First-principles data

## Zn4S3Se (space group P3m1), +0.5% biaxial strain in the (11-20) plane
GGA-PBEsol results
computed electronic band gap: 1.5 eV